DFT results

Q: What does MS1 give for C8H8Br4 (P21/c) (at 2 GPa) (remark: doubtful)?
A: The average electron effective mass is 2.07 m_e.

Task: estimate the HSE06+D3 result for C36H30O6 (P-1).
Answer: calculated Eg^dir 1.851 eV

Q: What does HSE06+D3(BJ) give for Hf4VSSe9 (P3m1)?
A: The ΔHf is -1.38 eV/atom.

Task: estimate the r2SCAN+SOC result for TaMoCo4Al2 (P4/mmm).
Answer: electronic density of states near the Fermi level (within about 0.2 eV) 0.298 states/eV per atom, largest atomic spin magnetic moment 1.242 Bohr magnetons and highest atom-resolved orbital moment mL in absolute value 0.041 Bohr magnetons

Task: estimate the r²SCAN result for Zr4AlCN4 (Imm2) (remark: doubtful: it includes the strain energy of another functional's geometry).
Answer: ΔHf -1.58 eV/atom

Q: What does LAK give for silver indium selenide (AgInSe2) (P42/m) (-0.5% uniaxial strain along [100])?
A: The average electron effective mass is 0.42 m_e.

Q: What does HSE06 give for Sr2Ca2PBiO (I4mm)?
A: The ΔHf is -1.71 eV/atom.

Task: estimate the HSE06+D3 result for CO2 (Pbcn) (at 0.5 GPa).
Answer: first-shell O bond distance (max.) 1.162 angstrom and ΔV/V0 -6.031 %